First-principles data

We ran r2SCAN on an O atom (bonded to 1 In, 2 Ga and 1 Zn; 3.81 Å from the defect) at interstitial H (charge -1; as a hydroxyl; nearest metals Zn at 2.4 Å, Ga at 2.5 Å, In at 2.6 Å, In at 2.7 Å and Zn at 3.0 Å) in amorphous InGaZnO4 quenched at 3 K/ps (remark: not checked against measurements; a learned potential made the glass; it may ionize in a larger cell; metals trap two of the electrons, and in HSE06 such forms are almost never as stable as charge +1; includes a lasting rearrangement of the glass; without the cell's charged background, about 0.2 eV higher per unit of positive charge; with the core hole its sign may differ) and found that its O 1s binding energy shift in the initial-state approximation, relative to the O mean in the pristine film is 0.29 eV and its initial-state contribution to the O 1s binding energy shift, referenced to the same atom with no defect present is 0.14 eV.